DFT results

WTeSe in P3̄m1 by phonons at Γ and the response to a field (r2SCAN+rVV10) => static permittivity, as AMSET was given it 13.3, polar phonon's effective energy 24 meV
RbCuMnS2 in I-4m2 by HSE06 hybrid DFT => calculated band gap 3.00 eV